{"formula": "In2Al5As4P3", "sg": "#160", "case": "-0.5% (0001) biaxial strain", "xc": "PET-OMAD-S (machine-learned potential)", "energy difference ΔE with respect to the unstrained lattice [meV per atom]": 0.511, "average in-plane stress (tensile positive) [GPa]": -0.721}
{"formula": "RbAg2YCl6", "sg": "#148", "xc": "PBEsol", "remark": "without LO-TO splitting", "top zone-centre optical mode [1/cm]": 251}